DFT results

ordered Mg0.2Zn0.8 (No. 12), neutral zinc-on-magnesium antisite, calculated in a cell of 30 atoms
functional: r2SCAN meta-GGA
density of states within about 0.4 eV of the Fermi level: 0.289 states/eV per atom